Relaxed structures from a DFT study of Ir(acac)(CO)2 adsorbed on Ir(100)

They can include metastable forms and reference structures, such as a clean host or a free molecule. Learned potentials proposed many of the starting structures, and made any amorphous part.

A slab (C7H7Ir126O4), relaxed in rev-vdW-DF2 with the first 75 atoms held:
144
Lattice="13.643 0 0 0 13.643 0 0 0 25" pbc="T T F"
Ir 0 0 6
Ir 2.729 0 6
Ir 5.457 0 6
Ir 8.186 0 6
Ir 10.914 0 6
Ir 0 2.729 6
Ir 2.729 2.729 6
Ir 5.457 2.729 6
Ir 8.186 2.729 6
Ir 10.914 2.729 6
Ir 0 5.457 6
Ir 2.729 5.457 6
Ir 5.457 5.457 6
Ir 8.186 5.457 6
Ir 10.914 5.457 6
Ir 0 8.186 6
Ir 2.729 8.186 6
Ir 5.457 8.186 6
Ir 8.186 8.186 6
Ir 10.914 8.186 6
Ir 0 10.914 6
Ir 2.729 10.914 6
Ir 5.457 10.914 6
Ir 8.186 10.914 6
Ir 10.914 10.914 6
Ir 1.364 1.364 7.929
Ir 4.093 1.364 7.929
Ir 6.822 1.364 7.929
Ir 9.55 1.364 7.929
Ir 12.279 1.364 7.929
Ir 1.364 4.093 7.929
Ir 4.093 4.093 7.929
Ir 6.822 4.093 7.929
Ir 9.55 4.093 7.929
Ir 12.279 4.093 7.929
Ir 1.364 6.822 7.929
Ir 4.093 6.822 7.929
Ir 6.822 6.822 7.929
Ir 9.55 6.822 7.929
Ir 12.279 6.822 7.929
Ir 1.364 9.55 7.929
Ir 4.093 9.55 7.929
Ir 6.822 9.55 7.929
Ir 9.55 9.55 7.929
Ir 12.279 9.55 7.929
Ir 1.364 12.279 7.929
Ir 4.093 12.279 7.929
Ir 6.822 12.279 7.929
Ir 9.55 12.279 7.929
Ir 12.279 12.279 7.929
Ir 0 0 9.859
Ir 2.729 0 9.859
Ir 5.457 0 9.859
Ir 8.186 0 9.859
Ir 10.914 0 9.859
Ir 0 2.729 9.859
Ir 2.729 2.729 9.859
Ir 5.457 2.729 9.859
Ir 8.186 2.729 9.859
Ir 10.914 2.729 9.859
Ir 0 5.457 9.859
Ir 2.729 5.457 9.859
Ir 5.457 5.457 9.859
Ir 8.186 5.457 9.859
Ir 10.914 5.457 9.859
Ir 0 8.186 9.859
Ir 2.729 8.186 9.859
Ir 5.457 8.186 9.859
Ir 8.186 8.186 9.859
Ir 10.914 8.186 9.859
Ir 0 10.914 9.859
Ir 2.729 10.914 9.859
Ir 5.457 10.914 9.859
Ir 8.186 10.914 9.859
Ir 10.914 10.914 9.859
Ir 1.367 1.363 11.809
Ir 4.099 1.363 11.828
Ir 6.821 1.351 11.797
Ir 9.553 1.378 11.816
Ir 12.274 1.375 11.826
Ir 1.362 4.096 11.804
Ir 4.092 4.094 11.82
Ir 6.819 4.1 11.805
Ir 9.55 4.082 11.828
Ir 12.268 4.09 11.823
Ir 1.363 6.821 11.81
Ir 4.088 6.823 11.806
Ir 6.818 6.826 11.802
Ir 9.554 6.823 11.803
Ir 12.283 6.82 11.807
Ir 1.365 9.549 11.806
Ir 6.818 9.545 11.802
Ir 9.558 9.542 11.804
Ir 4.09 9.555 11.811
Ir 12.282 9.553 11.811
Ir 1.364 12.278 11.81
Ir 4.102 12.288 11.836
Ir 6.796 12.262 11.802
Ir 9.55 12.268 11.797
Ir 12.266 12.293 11.835
Ir 0.025 0.002 13.631
Ir 2.724 0.001 13.635
Ir 0.009 2.736 13.634
Ir 2.716 2.731 13.632
Ir 0.002 5.458 13.632
Ir 2.729 5.456 13.629
Ir 5.458 5.471 13.628
Ir 8.185 5.491 13.618
Ir 10.918 5.466 13.635
Ir 0.001 8.186 13.629
Ir 2.729 8.186 13.629
Ir 5.455 8.185 13.628
Ir 8.184 8.192 13.625
Ir 10.916 8.174 13.626
Ir 0.008 10.909 13.63
Ir 2.727 10.915 13.634
Ir 5.458 10.896 13.636
Ir 8.18 10.904 13.615
Ir 10.908 10.883 13.626
Ir 8.205 13.612 13.592
Ir 5.502 0.002 13.716
Ir 5.459 2.718 13.678
Ir 10.924 2.739 13.699
Ir 8.178 2.772 13.663
Ir 10.954 13.593 13.766
Ir 9.41 1.317 15.593
O 7.57 2.615 15.609
C 5.902 0.767 15.746
C 6.2 2.249 15.653
C 10.854 13.517 15.751
H 4.875 0.635 16.123
H 5.708 4.16 16.542
C 6.795 13.511 16.498
O 8.022 0.046 16.731
H 4.431 2.921 16.712
C 5.517 3.092 16.718
H 5.218 12.036 16.685
O 11.299 12.947 16.684
C 10.269 2.387 16.89
H 6.875 11.451 17.081
C 6.18 12.299 17.143
O 10.828 3.057 17.643
H 5.918 2.821 17.711
H 6.018 12.523 18.212

A slab (C7H7Ir126O4), relaxed in rev-vdW-DF2 with the first 75 atoms held:
144
Lattice="13.643 0 0 0 13.643 0 0 0 25" pbc="T T F"
Ir 0 0 6
Ir 2.729 0 6
Ir 5.457 0 6
Ir 8.186 0 6
Ir 10.914 0 6
Ir 0 2.729 6
Ir 2.729 2.729 6
Ir 5.457 2.729 6
Ir 8.186 2.729 6
Ir 10.914 2.729 6
Ir 0 5.457 6
Ir 2.729 5.457 6
Ir 5.457 5.457 6
Ir 8.186 5.457 6
Ir 10.914 5.457 6
Ir 0 8.186 6
Ir 2.729 8.186 6
Ir 5.457 8.186 6
Ir 8.186 8.186 6
Ir 10.914 8.186 6
Ir 0 10.914 6
Ir 2.729 10.914 6
Ir 5.457 10.914 6
Ir 8.186 10.914 6
Ir 10.914 10.914 6
Ir 1.364 1.364 7.929
Ir 4.093 1.364 7.929
Ir 6.822 1.364 7.929
Ir 9.55 1.364 7.929
Ir 12.279 1.364 7.929
Ir 1.364 4.093 7.929
Ir 4.093 4.093 7.929
Ir 6.822 4.093 7.929
Ir 9.55 4.093 7.929
Ir 12.279 4.093 7.929
Ir 1.364 6.822 7.929
Ir 4.093 6.822 7.929
Ir 6.822 6.822 7.929
Ir 9.55 6.822 7.929
Ir 12.279 6.822 7.929
Ir 1.364 9.55 7.929
Ir 4.093 9.55 7.929
Ir 6.822 9.55 7.929
Ir 9.55 9.55 7.929
Ir 12.279 9.55 7.929
Ir 1.364 12.279 7.929
Ir 4.093 12.279 7.929
Ir 6.822 12.279 7.929
Ir 9.55 12.279 7.929
Ir 12.279 12.279 7.929
Ir 0 0 9.859
Ir 2.729 0 9.859
Ir 5.457 0 9.859
Ir 8.186 0 9.859
Ir 10.914 0 9.859
Ir 0 2.729 9.859
Ir 2.729 2.729 9.859
Ir 5.457 2.729 9.859
Ir 8.186 2.729 9.859
Ir 10.914 2.729 9.859
Ir 0 5.457 9.859
Ir 2.729 5.457 9.859
Ir 5.457 5.457 9.859
Ir 8.186 5.457 9.859
Ir 10.914 5.457 9.859
Ir 0 8.186 9.859
Ir 2.729 8.186 9.859
Ir 5.457 8.186 9.859
Ir 8.186 8.186 9.859
Ir 10.914 8.186 9.859
Ir 0 10.914 9.859
Ir 2.729 10.914 9.859
Ir 5.457 10.914 9.859
Ir 8.186 10.914 9.859
Ir 10.914 10.914 9.859
Ir 1.366 1.364 11.822
Ir 4.098 1.365 11.813
Ir 6.819 1.364 11.803
Ir 9.555 1.364 11.804
Ir 12.297 1.365 11.816
Ir 1.348 4.079 11.83
Ir 4.092 4.093 11.808
Ir 6.822 4.098 11.807
Ir 9.555 4.086 11.818
Ir 12.274 4.097 11.812
Ir 1.367 6.82 11.807
Ir 4.094 6.821 11.807
Ir 6.821 6.822 11.812
Ir 9.546 6.822 11.806
Ir 12.279 6.824 11.807
Ir 4.094 9.55 11.807
Ir 6.822 9.55 11.812
Ir 12.279 9.548 11.807
Ir 1.368 9.551 11.807
Ir 9.547 9.551 11.806
Ir 1.35 12.29 11.827
Ir 4.094 12.278 11.807
Ir 6.823 12.274 11.808
Ir 9.555 12.286 11.819
Ir 12.275 12.274 11.81
Ir 8.179 0.002 13.627
Ir 2.751 2.731 13.628
Ir 5.466 2.73 13.628
Ir 8.177 2.728 13.625
Ir 10.888 2.734 13.632
Ir 2.734 5.462 13.629
Ir 5.457 5.457 13.63
Ir 8.186 5.457 13.632
Ir 10.909 5.472 13.628
Ir 13.64 5.484 13.624
Ir 0.001 8.186 13.625
Ir 2.729 8.186 13.629
Ir 5.455 8.186 13.628
Ir 8.186 8.186 13.63
Ir 10.913 8.186 13.628
Ir -0.001 10.889 13.624
Ir 2.734 10.909 13.628
Ir 5.458 10.914 13.63
Ir 8.187 10.915 13.632
Ir 10.91 10.9 13.628
Ir 2.754 13.639 13.626
Ir 5.467 13.642 13.628
Ir 10.89 13.639 13.63
Ir 0.03 2.8 13.8
Ir 0.04 13.571 13.795
Ir 12.19 1.338 15.644
C 0.039 2.846 15.731
C 0.113 13.558 15.726
O 11.017 2.721 16.583
H 8.786 4.223 16.569
H 9.022 11.847 16.584
O 11.129 13.521 16.593
O 0.566 13.167 16.742
O 0.441 3.267 16.756
C 9.969 0.013 17.15
C 9.87 2.494 17.142
C 9.322 1.231 17.384
C 9.127 3.741 17.504
C 9.328 12.355 17.518
H 8.337 1.193 17.846
H 9.802 4.451 18.002
H 10.06 11.702 18.013
H 8.256 3.535 18.137
H 8.447 12.492 18.155

A slab (C7H7Ir126O4), relaxed in rev-vdW-DF2 with the first 75 atoms held:
144
Lattice="13.643 0 0 0 13.643 0 0 0 25" pbc="T T F"
Ir 0 0 6
Ir 2.729 0 6
Ir 5.457 0 6
Ir 8.186 0 6
Ir 10.914 0 6
Ir 0 2.729 6
Ir 2.729 2.729 6
Ir 5.457 2.729 6
Ir 8.186 2.729 6
Ir 10.914 2.729 6
Ir 0 5.457 6
Ir 2.729 5.457 6
Ir 5.457 5.457 6
Ir 8.186 5.457 6
Ir 10.914 5.457 6
Ir 0 8.186 6
Ir 2.729 8.186 6
Ir 5.457 8.186 6
Ir 8.186 8.186 6
Ir 10.914 8.186 6
Ir 0 10.914 6
Ir 2.729 10.914 6
Ir 5.457 10.914 6
Ir 8.186 10.914 6
Ir 10.914 10.914 6
Ir 1.364 1.364 7.929
Ir 4.093 1.364 7.929
Ir 6.822 1.364 7.929
Ir 9.55 1.364 7.929
Ir 12.279 1.364 7.929
Ir 1.364 4.093 7.929
Ir 4.093 4.093 7.929
Ir 6.822 4.093 7.929
Ir 9.55 4.093 7.929
Ir 12.279 4.093 7.929
Ir 1.364 6.822 7.929
Ir 4.093 6.822 7.929
Ir 6.822 6.822 7.929
Ir 9.55 6.822 7.929
Ir 12.279 6.822 7.929
Ir 1.364 9.55 7.929
Ir 4.093 9.55 7.929
Ir 6.822 9.55 7.929
Ir 9.55 9.55 7.929
Ir 12.279 9.55 7.929
Ir 1.364 12.279 7.929
Ir 4.093 12.279 7.929
Ir 6.822 12.279 7.929
Ir 9.55 12.279 7.929
Ir 12.279 12.279 7.929
Ir 0 0 9.859
Ir 2.729 0 9.859
Ir 5.457 0 9.859
Ir 8.186 0 9.859
Ir 10.914 0 9.859
Ir 0 2.729 9.859
Ir 2.729 2.729 9.859
Ir 5.457 2.729 9.859
Ir 8.186 2.729 9.859
Ir 10.914 2.729 9.859
Ir 0 5.457 9.859
Ir 2.729 5.457 9.859
Ir 5.457 5.457 9.859
Ir 8.186 5.457 9.859
Ir 10.914 5.457 9.859
Ir 0 8.186 9.859
Ir 2.729 8.186 9.859
Ir 5.457 8.186 9.859
Ir 8.186 8.186 9.859
Ir 10.914 8.186 9.859
Ir 0 10.914 9.859
Ir 2.729 10.914 9.859
Ir 5.457 10.914 9.859
Ir 8.186 10.914 9.859
Ir 10.914 10.914 9.859
Ir 1.358 1.365 11.807
Ir 4.087 1.373 11.8
Ir 6.817 1.366 11.801
Ir 9.556 1.357 11.817
Ir 12.271 1.355 11.823
Ir 1.362 4.091 11.81
Ir 4.09 4.095 11.805
Ir 6.816 4.1 11.805
Ir 9.55 4.091 11.809
Ir 12.279 4.086 11.805
Ir 1.368 6.815 11.805
Ir 4.099 6.822 11.809
Ir 6.839 6.841 11.83
Ir 9.563 6.823 11.816
Ir 12.288 6.817 11.805
Ir 1.37 9.543 11.799
Ir 4.095 9.549 11.808
Ir 12.277 9.54 11.809
Ir 6.832 9.569 11.829
Ir 9.545 9.569 11.846
Ir 1.366 12.282 11.802
Ir 4.085 12.282 11.803
Ir 6.807 12.285 11.799
Ir 9.54 12.277 11.807
Ir 12.277 12.277 11.815
Ir 2.718 0.003 13.626
Ir 5.424 0.012 13.614
Ir 2.725 2.728 13.626
Ir 5.451 2.735 13.627
Ir 8.18 2.744 13.616
Ir 10.915 2.726 13.635
Ir 13.637 2.722 13.629
Ir 8.188 5.437 13.623
Ir 10.927 5.443 13.627
Ir 0.003 5.45 13.629
Ir 2.729 5.457 13.627
Ir 5.452 5.456 13.629
Ir 0.012 8.174 13.627
Ir 2.722 8.185 13.625
Ir 5.431 8.191 13.628
Ir 0.041 10.908 13.612
Ir 2.734 10.917 13.624
Ir 5.449 10.925 13.622
Ir -0.001 13.638 13.635
Ir 8.13 0.088 13.66
Ir 10.944 8.154 13.667
Ir 11 10.873 13.659
Ir 10.873 13.602 13.726
Ir 8.139 8.14 13.761
Ir 8.171 10.95 13.779
C 8.668 12.41 15.401
H 8.178 13.489 15.495
Ir 9.641 9.493 15.611
O 10.857 11.369 15.634
C 10.173 12.611 15.581
C 8.148 8.073 15.742
H 6.103 12.847 16.244
C 7.9 11.653 16.415
H 10.075 0.798 16.736
O 7.604 7.592 16.672
C 10.732 8.553 16.819
C 10.561 13.457 16.78
H 11.649 13.604 16.804
O 8.396 10.625 16.973
C 6.605 12.174 16.956
H 5.941 11.343 17.225
O 11.407 7.944 17.526
H 10.259 12.941 17.711
H 6.83 12.745 17.875
